Calculated properties

VW2TiO8 [Cm] | PET-OMat-S (machine-learned potential) (remark: doubtful: the cell and its end members may not have kept one structure) | energy of mixing from Ti3VO8 and W3VO8 in the Cm structure -48.79 meV/atom